Calculated properties

When the disordered fcc Cu0.917Al0.083 alloy is calculated with r2SCAN, the mean Bader charge of Cu is -0.15 e and the mean Bader charge of Al is 1.67 e.